## HfPdZn2 (P4/mmm)
DFT (PBEsol) results
resistivity times mean free path, ρλ (along c): 21.15 10⁻¹⁶ Ω m²

## Al₃Ag₂Sr (P6/mmm)
DFT (r2SCAN) results
resistivity times mean free path, ρλ (along c): 16.48 10⁻¹⁶ Ω m²

## Al₃MoY₂ (R-3m), on the lattice of Sc2MoAl3
DFT (r2SCAN) results
resistivity times mean free path, ρλ (along c): 14.68 10⁻¹⁶ Ω m²

## Cu₂Mo (P4/mmm)
DFT (r2SCAN) results
resistivity times mean free path, ρλ (along c): 6.062 10⁻¹⁶ Ω m²

## GaCo₂Ge₂ (P-3m1)
DFT (r2SCAN) results
resistivity times mean free path, ρλ (along c): 28.31 10⁻¹⁶ Ω m²

## AlB2-type ZrB₂ (P6/mmm)
DFT (PBEsol) results
resistivity times mean free path, ρλ (along c): 24.13 10⁻¹⁶ Ω m²

## AuBaSi₂Ge (I4mm)
DFT (r2SCAN) results
resistivity times mean free path, ρλ (along c): 77.49 10⁻¹⁶ Ω m²

## In₃Ge (I4/mmm)
DFT (r2SCAN) results
resistivity times mean free path, ρλ (along c): 6.501 10⁻¹⁶ Ω m²

## AgCd₂BaGe (I4mm)
DFT (r2SCAN) results
resistivity times mean free path, ρλ (along c): 16.70 10⁻¹⁶ Ω m²

## InNb₅ (P-62m)
DFT (r2SCAN) results
resistivity times mean free path, ρλ (along c): 8.820 10⁻¹⁶ Ω m²

## ZnInHf (P4/nmm)
DFT (r2SCAN) results
resistivity times mean free path, ρλ (along c): 20.36 10⁻¹⁶ Ω m²

## LaAgGa2Al (I-4m2)
DFT (r2SCAN) results
resistivity times mean free path, ρλ (along c): 27.04 10⁻¹⁶ Ω m²

## SrBa₃ (P-6m2)
DFT (r2SCAN) results
resistivity times mean free path, ρλ (along c): 33.01 10⁻¹⁶ Ω m²

## MoTi₅ (P4/mmm)
DFT (r2SCAN) results
resistivity times mean free path, ρλ (along c): 16.36 10⁻¹⁶ Ω m²

## Y₂S (P6₃mc), on the lattice of Sc2S
DFT (PBEsol) results
resistivity times mean free path, ρλ (along c): 45.96 10⁻¹⁶ Ω m²

## InCu₅ (R32)
DFT (r2SCAN) results
resistivity times mean free path, ρλ (along c): 7.565 10⁻¹⁶ Ω m²

## NbPdGa (P63/mmc)
DFT (r2SCAN) results
resistivity times mean free path, ρλ (along c): 5.448 10⁻¹⁶ Ω m²

## TiHf₂N₂ (R-3m), on the lattice of Hf2ZrN2
DFT (PBEsol) results
resistivity times mean free path, ρλ (along c): 20.46 10⁻¹⁶ Ω m²

## GaZnCa (P6₃/mmc)
DFT (r2SCAN) results
resistivity times mean free path, ρλ (along c): 8.359 10⁻¹⁶ Ω m²

## NiCo2SiGe (P-6m2)
DFT (r2SCAN) results
resistivity times mean free path, ρλ (along c): 15.32 10⁻¹⁶ Ω m²

## BaAgAu2Zn (I-4m2)
DFT (r2SCAN) results
resistivity times mean free path, ρλ (along c): 15.04 10⁻¹⁶ Ω m²

## CaHfTiPt2 (I-4m2)
DFT (r2SCAN) results
resistivity times mean free path, ρλ (along c): 16.64 10⁻¹⁶ Ω m²

## Al₂Cu₃ (I4/mmm), on the lattice of Pd3Al2
DFT (r2SCAN) results
resistivity times mean free path, ρλ (along c): 12.19 10⁻¹⁶ Ω m²

## Sc2IrNi3 (R-3m)
DFT (r2SCAN) results
resistivity times mean free path, ρλ (along c): 10.66 10⁻¹⁶ Ω m²

## Ti4MoAl (P4/mmm)
DFT (PBEsol) results
resistivity times mean free path, ρλ (along c): 48.89 10⁻¹⁶ Ω m²

## Ru₂ZrSi₂ (I4/mmm), on the lattice of ZrNi2Si2
DFT (r2SCAN) results
resistivity times mean free path, ρλ (along c): 6.613 10⁻¹⁶ Ω m²

## RuNi2Al3 (P4/mmm)
DFT (r2SCAN) results
resistivity times mean free path, ρλ (along c): 26.29 10⁻¹⁶ Ω m²

## WHfGe₂Si₂ (P4mm), on the lattice of NbWGe2Si2
DFT (r2SCAN) results
resistivity times mean free path, ρλ (along c): 22.59 10⁻¹⁶ Ω m²

## SrCaLa2Au (P4/mmm)
DFT (r2SCAN) results
resistivity times mean free path, ρλ (along c): 26.29 10⁻¹⁶ Ω m²

## NbAuAl2 (P4/mmm), on the lattice of NbRhAl2
DFT (PBEsol) results
resistivity times mean free path, ρλ (along c): 15.09 10⁻¹⁶ Ω m²

## AgHfSc₂ (P4/mmm)
DFT (PBEsol) results
resistivity times mean free path, ρλ (along c): 16.55 10⁻¹⁶ Ω m²
Poisson's ratio (Hill average): 0.289
longitudinal speed of sound in a polycrystal: 4.310 km/s
transverse speed of sound in a polycrystal: 2.348 km/s
elastic Debye temperature: 284.0 K

## AlGaCu (P4/nmm)
DFT (r2SCAN) results
resistivity times mean free path, ρλ (along c): 10.04 10⁻¹⁶ Ω m²
energy relative to the F-43m structure: 10.18 meV/atom